According to PBE0, Sb(Bi) (site 2 of 2) in YScPt2Bi2 in P-4m2 (sublattice concentration 1/8) has a calculated energy separation between the highest filled and lowest empty states of 0.000 eV.

According to DFT (r2SCAN), the (110) surface of Na3Bi in Fm-3m (8.1 Å film) has a surface energy per unit area of 0.43 J m⁻².

According to DFT (r2SCAN), V(Zn)^× (site 1 of 2) in Mg2CdZn2O5 in Cm (supercell of 30 atoms) has a total spin moment ms of the cell of 2 μB and a largest atomic spin magnetic moment of 0.369 μB.

According to DFT (PBE), MoCoSi in F-43m has a formation energy from the elements of -0.21 eV per atom.

At the DFT (PBEsol) level, WMo3Pt2Ag2 in Pm shows a lattice parameter a of 5.571 Å, a lattice constant b of 4.503 Å, a unit-cell parameter c of 5.590 Å and a ∠(a, c) of the conventional cell of 118.5 degrees.

At the DFT (PBE) level, CaMn2P2 in P-3m1 shows a net magnetic moment μ of 0.73 μ_B/atom.

At the DFT (PBEsol) level, Y3In2Al3N8 in Cm shows a hole effective mass (harmonic mean over directions) of 0.657 m_e.

According to DFT-LDA, Ta2Nb4C3 in C2/m has a lowest zone-center optical phonon frequency (negative if imaginary) of 113.7 cm^-1.